compound	space group	case	theory	remark	result
tungstenite (S₂W)	P6₃/mmc	isolated sheet, 4-layer	rev-vdW-DF2	-	directional harmonic mean hole mass ⟨1/mh*⟩⁻¹ 0.722 m₀
monoclinic Cd₄SeTe₃	Cm	-	LAK	doubtful: it includes the strain energy of another functional's geometry	E_form -0.64 eV atom⁻¹
tetragonal Hf₅N₄	I4/m	(100) surface, 3.5 Å thick layer	PET-OMAD-S (machine-learned potential)	-	surface energy γ 2.21 J/m^2
tetragonal AuCuPtTi	I4̄m2	neutral V_{Au} defect, 32 atoms/cell	vdW-DF	-	N(E) within ~0.4 eV of EF 0.693 states/eV per atom